[PBEsol] cation-codoped polar orthorhombic HfO2 containing Sr (3.12% of cation sites) and Mo (3.12% of cation sites), stress-free, one quasi-random Hf30SrMoO64 cell (remark: not checked against measurements): unit-cell dimension a = 5.242 Å, b lattice parameter = 5.032 Å, lattice parameter c = 5.059 Å
[PBEsol on HSE06 geometries] wurtzite AlN, complex of Y on the Al site and a vacant N site, charge 0, spin 1/2, about Cs symmetry, nucleus: Al with 3 N at 1.86 to 1.93 Å, 2.98 Å from the atom with the most spin, mean of 2 alike: N↑ − N↓ in the atom's Voronoi cell = 0.085 electrons
[PBEsol on HSE06 geometries] β-Si3N4, complex of C on the Si site and Ge on the Si site, charge +1, spin 1/2, about C1 symmetry, nucleus: C with 3 N at 1.38 to 1.40 Å, part of the defect, 2.55 Å from the atom with the most spin: ¹³C isotropic hyperfine parameter a_iso = 0.07 MHz, dipolar ¹³C hyperfine coupling constant T (A∥ = a_iso + 2T) = 0.62 MHz, N↑ − N↓ in the atom's Voronoi cell = -0.002 electrons
[HSE06 ΔSCF on r2SCAN+rVV10 geometries] bare α-Al2O3(0001), surface Al atom (bonded to 3 O, and to N of the adsorbate; 0.3 Å above the adsorbate-free surface's top heavy atom; one of 2 alike) beside intact adsorbed Ta(NtBu)(NEt2)3, coverage 0.73 per nm² (remark: its lab check passed, but had no case like this; partly dissociated, with a bond stretched by over 18%; its calibration, in a metal, may not carry over): Al 2p3/2 binding energy (referenced to the vacuum level of the adsorbate-free surface, calibrated to one measured line) = 77.59 eV
[DD-r2SCAN] cubic CdTe, Zr on the Cd site, net spin 0 μB at charge +2 and 1 μB at charge +1 (remark: such barriers missed their lab check, and real ones can be far lower): activation barrier for capture of an electron at charge +2, Marcus model = 0.35 eV, classical barrier for hole capture at charge state +1 (configuration-coordinate diagram) = 0.55 eV, Marcus activation energy for hole capture by the defect in charge state +1 = 0.48 eV
[HSE06 + transition-state theory with a kT/h prefactor] •Si≡O_3 centre near the Si(001)/SiO2 interface (model 2), 2.6 Å into the amorphous SiO2 from interface 1, total charge 0, reaction: Si• + H2O → Si-OH + H (remark: one path at one site in one model; the bonds that change differ from those named; the products have a lower arrangement; not checked against measurements): decadic logarithm of the ZPVE-corrected rate constant of the reverse reaction in s⁻¹ at 125 °C = 0.5, decadic logarithm of the ZPVE-corrected rate constant of the reverse reaction in s⁻¹ at 400 °C = 5.8
[HSE06 on r2SCAN geometries] a-InGaZnO (In:Ga:Zn = 1:3:6), Zn atom (bonded to 4 O; to 5 O without the defect; 2.68 Å from the defect) at an O vacancy holding two H (charge 0; as two H on metals; the missing O was bonded to 1 Ga and 3 Zn; nearest metals Ga at 1.6 Å, Zn at 2.1 Å, Zn at 2.2 Å, Zn at 2.7 Å and Zn at 3.4 Å) (remark: such values missed their lab check; a learned potential made the glass): electric quadrupole interaction constant C_Q(⁶⁷Zn) = 17.0 MHz
[r²SCAN] monoclinic HfO2 (space group P21/c), F on O's site next to Zr on Hf's site, in its lowest form at each charge (remark: its two charges lie on unlike sites or axes; not checked against measurements): (+1/0) level relative to the valence band maximum = 4.37 eV, dε(+1/0)/dP, referenced to the VBM = 19 meV/GPa, pressure coefficient of EC − ε(+1/0) = -14 meV/GPa
[ωB97M-V/SMD//B3LYP-D4] breaking of the Zr-O bond in a cluster model of ZrO2, Zr(OH)3-OZr(OH)3, on reaction with OH⁻ in the aqueous phase, 1 further explicit water, etchant at 1 mol/L, hydrolysis (remark: this method missed its lab check; includes the metal's uptake of water; the metal may hold too few waters; with so few waters the separated reactants lie too high, so the etchant seems too reactive; forms with a further bridge, which can be much lower, were left out): ΔE_elec of the reactant complex vs. separated reactants = -153.4 kJ mol⁻¹, electronic barrier to Zr–O bond scission measured from the separated reactants = -105.8 kJ mol⁻¹, electronic energy ΔE of the product complex referenced to the free reactants = -105.5 kJ mol⁻¹
[r2SCAN with half a core hole] amorphous form of Ga2O3, O atom (neighbours Ga at 1.88 Å (which has 4 O), Ga at 1.93 Å (4 O), Ga at 1.94 Å (5 O); 2.36 Å from the defect) at an O vacancy (charge 0; the missing O was bonded to 3 Ga; nearest metals Ga at 1.5 Å, Ga at 1.6 Å, Ga at 2.1 Å, Ga at 3.2 Å and Ga at 3.4 Å), 1 eV broadening, energy scale calibrated to ZnO's measured peak (remark: such values missed their lab check; a learned potential made the glass): O K-edge onset energy (σ = 0.25 Mb) = 531.93 eV, normalized first moment of the O K-edge XAS spectrum over 528–548 eV = 539.11 eV, 1st peak energy in O K-XANES (of 4 peaks) = 534.9 eV, O K-edge NEXAFS peak energy (2nd peak out of 4) = 536.3 eV, energy position of peak 3 of 4 in the O K-edge absorption spectrum = 537.8 eV, E_peak (O K-edge XAS, peak 4 of 4) = 540.1 eV
[r²SCAN] GaN (space group P63mc), P on N's site at the threading edge (a-type) dislocation, Burgers vector 1/3⟨11-20⟩, line along [0001], glide plane (1-100), core structure: 8 ring, one defect per 10.4 Å of line (remark: this method missed its lab check in Si; the clean core has a lower form, which was corrected for; the core shifts or is rebuilt, so it depends on the defects' spacing): Eb to the dislocation (Eb > 0 attractive), EF − E_VBM = 0.5 eV = 3.79 eV, Eb to the dislocation (Eb > 0 attractive), EF − E_VBM = 2.03 eV = 3.24 eV
[LAK on r2SCAN geometries] amorphous In-Ga oxide (In:Ga = 1:5), In atom (bonded to 5 O and 1 H; to 6 O without the defect; 1.93 Å from the defect) at an O vacancy holding two H (charge 0; as two H on metals; the missing O was bonded to 1 In and 2 Ga; nearest metals Ga at 1.6 Å, Ga at 2.1 Å, In at 2.4 Å, Ga at 3.2 Å and Ga at 3.6 Å) (remark: such values missed their lab check, which had only other elements; a learned potential made the glass; the sign means little, as η is near 1): quadrupole coupling constant C_Q of ¹¹⁵In = -200 MHz
[optB88-vdW on rev-vdW-DF2 geometries] unfunctionalized TiN(100), ordered monolayer of the carboxylic acid C7HF5O2 (R-COOH → RCOO* + ½ H2, R = pentafluorophenyl), 3.74 molecules per nm², 2 per cell (remark: not checked against measurements; noisy by about 0.05 eV): WF of the uncoated surface = 3.20 eV
[r2SCAN ΔSCF on r2SCAN+rVV10 geometries] bare Cu(111) surface, C atom (bonded to 3 H and C; C-C 1.51 Å; one of 6 alike) of intact adsorbed Ti(OiPr)4, coverage 0.67 per nm² (remark: its lab check passed, but had no case like this; the hole is probably overscreened in this small cell): BE(C 1s) relative to the Fermi edge with single-line experimental calibration = 285.28 eV
[r²SCAN] zinc-blende GaP (space group F-43m), interstitial P, net spin 0 μB at charge +1 and 1 μB at charge 0, in a metastable form at charge +1 (remark: this method missed its lab check): (+1/0) level relative to the valence band maximum = 0.19 eV, (+1/0) level's depth below the conduction band minimum = 1.66 eV
[r²SCAN] Ta (space group Im-3m), K migration by the vacancy mechanism, on Ta's site, paired with a vacancy of Ta (remark: this method missed its lab check on differences between solutes; may not be converged with the cell's size): activation energy of diffusion with equilibrium vacancies = 2.93 eV, activation energy of diffusion at a fixed vacancy concentration = -0.24 eV